We ran optB88-vdW//rev-vdW-DF2 on the reaction Mo(C6H6)(CO)3(g) + 3/2 H2O2(g) → Mo(s) + C6H6(g) + 3 CO2(g) + 3/2 H2(g) (remark: this method missed its lab check, putting depositions too far uphill) and found that its ΔE_elec of reaction is -5.10 eV, its ΔG_rxn (200 °C, each gas at 1 bar) is -7.01 eV, its ΔG_rxn (300 °C, each gas at 1 bar) is -7.35 eV and its ΔG_rxn (400 °C, each gas at 1 bar) is -7.68 eV. We ran rev-vdW-DF2 on the reaction Ru(CH2CHCHCH2)(PhEt)(g) + 24 N2O(g) → Ru(s) + 12 CO2(g) + 8 H2(g) + 24 N2(g) (PhEt: ethylbenzene) (remark: this method missed its lab check, putting depositions too far uphill) and found that its ΔE_elec of reaction is -54.13 eV, its ΔG_rxn (200 °C, each gas at 1 bar) is -69.25 eV, its ΔG_rxn (300 °C, each gas at 1 bar) is -71.89 eV and its ΔG_rxn (400 °C, each gas at 1 bar) is -74.59 eV. When the reaction NiCp(NO)(g) + 4 SiH3Cl(g) → NiSi2(s) + 1/3 CpH(g) + 2 SiCl2(g) + 2/3 C2H2(g) + HCN(g) + CO(g) + 19/3 H2(g) is calculated with optB88-vdW//rev-vdW-DF2 (remark: this method missed its lab check, putting depositions too far uphill), the ΔE_elec of reaction is 3.07 eV, the ΔG_rxn (200 °C, each gas at 1 bar) is -1.41 eV, the ΔG_rxn (300 °C, each gas at 1 bar) is -2.23 eV and the ΔG_rxn (400 °C, each gas at 1 bar) is -3.06 eV. We ran rev-vdW-DF2 on the reaction WOCl4(g) + 2 SiCl4(g) + 7 H2(g) → WSi2(s) + 12 HCl(g) + H2O(g) (remark: this method missed its lab check, putting depositions too far uphill) and found that its ΔE_elec of reaction is 6.29 eV, its ΔG_rxn (200 °C, each gas at 1 bar) is 4.10 eV, its ΔG_rxn (300 °C, each gas at 1 bar) is 3.60 eV and its ΔG_rxn (400 °C, each gas at 1 bar) is 3.11 eV.